{"compound": "ZrTiSi2O8", "space_group": "I-4", "method": "optB88-vdW", "remark": "doubtful: it includes the strain energy of another functional's geometry", "ZrSiO4–TiSiO4 mixing energy (I41/a endmembers as reference) [meV/atom]": 17.12}
{"compound": "FeNi2", "space_group": "Cmcm", "system": "(001) surface, 3.5 Å film", "method": "HISS", "remark": "doubtful: it includes the strain energy of another functional's geometry", "surface formation energy [J/m²]": 1.6}
{"compound": "tetragonal MnSn4Te5", "space_group": "#79", "method": "PBEsol+DMFT", "remark": "not the ground state", "largest persistent d-electron local moment in the paramagnet [Bohr magnetons]": 4.776, "maximum equal-time d-shell moment [Bohr magnetons]": 4.801}
{"compound": "hexagonal NbIrCo", "space_group": "#194", "method": "DFT (PBEsol)", "remark": "without LO-TO splitting", "maximum zone-center phonon frequency (no LO-TO splitting) [cm^-1]": 256}
{"compound": "orthorhombic Nb5Fe", "space_group": "#65", "method": "PBEsol+DMFT", "computed Eg [eV]": 0.0}
{"compound": "tetragonal Zr2N2O", "space_group": "#139", "system": "(100) slab, film thickness 12.0 Å", "method": "DFT (PBEsol)", "surface formation energy [J/m²]": 1.1}
{"compound": "V2OH2F2", "space_group": "C2/c", "method": "r²SCAN+rVV10", "remark": "doubtful: the cell and its end members may not have kept one structure", "V2OF4–V2OH4 mixing energy (C2/c endmembers as reference) [meV/atom]": 35.57}
{"compound": "La2LuScO6", "space_group": "P3m1", "method": "hybrid DFT (HSE06)", "computed lowest direct band-gap energy E_dir [eV]": 5.340}
{"compound": "triclinic CrGe2F6", "space_group": "#2", "system": "neutral F monovacancy (V_F) (site 2 of 3), cell size N_atoms = 36", "method": "hybrid DFT (HSE06)", "computed width of the largest electronic gap close to EF [eV]": 2.055, "computed HOMO-LUMO gap [eV]": 2.055, "net spin magnetization integrated over the cell [Bohr magnetons]": 15, "max. atomic spin moment ms [Bohr magnetons]": 3.353}
{"compound": "monoclinic CoPdNi2", "space_group": "#8", "system": "neutral Co-on-Pd antisite (Co_Pd), cell size N_atoms = 36", "method": "DFT (PBEsol)", "remark": "doubtful", "net spin magnetization integrated over the cell [Bohr magnetons]": 31.44}
{"compound": "CaY2Te3", "system": "(010)-oriented film, ~9 Å thick", "method": "DFT (PBEsol)", "density of states within about 0.2 eV of the Fermi energy [states/eV per atom]": 0.483}
{"compound": "HfRh6Al5", "space_group": "C2/m", "system": "neutral Hf-on-Al antisite (site 2 of 3), 36-atom cell, from the pure elements", "method": "hybrid DFT (HSE06)", "remark": "doubtful: it includes the strain energy of another functional's geometry", "defect formation energy [eV]": 1.0}
{"compound": "tetragonal CoPd2Ni9", "space_group": "#123", "system": "neutral Ni monovacancy (V_Ni) (site 2 of 4), cell size N_atoms = 48", "method": "DFT (r2SCAN)", "remark": "doubtful", "net spin magnetization integrated over the cell [Bohr magnetons]": 38.03}
{"compound": "Mg2Sc2Co", "space_group": "I4/mmm", "system": "(101) surface, 12.3 Å film", "method": "DFT (r2SCAN)", "surface formation energy [J/m²]": 1.5}
{"compound": "NaO2Br", "space_group": "P21/c", "system": "(010) surface, 17.0 Å film", "method": "hybrid DFT (HSE06)", "VBM depth below vacuum [eV]": 5.5}
{"compound": "monoclinic InAl5As6", "space_group": "#5", "system": "(100) slab, film thickness 18.3 Å", "method": "hybrid DFT (HSE06)", "remark": "doubtful: it includes the strain energy of another functional's geometry", "surface formation energy [J/m²]": 0.8}